Calculated properties

According to r2SCAN on PBEsol geometries, randomly distributed substitutional Mo on Al sites in copper dialuminide in I4/mcm, No. 140 (concentration 18% on the aluminum sublattice, 11.9 per 100 sites overall) (remark: a cell changed shape, which a film might not allow) has a rough proportion of the projected density of states (PDOS) at the Fermi energy due to copper of 31 %, a rough proportion of the projected density of states (PDOS) at the Fermi energy due to aluminum of 16 % and a rough proportion of the projected density of states (PDOS) at the Fermi energy due to molybdenum of 54 %.
At the r2SCAN on PBEsol geometries level, randomly distributed substitutional Al on Si sites in cobalt disilicide in Fm-3m, No. 225 (concentration 9% on the silicon sublattice, 5.8 per 100 sites overall) shows a rough proportion of the projected density of states (PDOS) at the Fermi energy due to cobalt of 78 %, a rough proportion of the projected density of states (PDOS) at the Fermi energy due to silicon of 20 % and a rough proportion of the projected density of states (PDOS) at the Fermi energy due to aluminum of 2 %.
At the r2SCAN on PBEsol geometries level, randomly distributed substitutional Ag on Al sites in aluminum in Fm-3m, No. 225 (concentration of 12.0 per 100 host sites) shows a rough proportion of the projected density of states (PDOS) at the Fermi energy due to aluminum of 73 % and a rough proportion of the projected density of states (PDOS) at the Fermi energy due to silver of 27 %.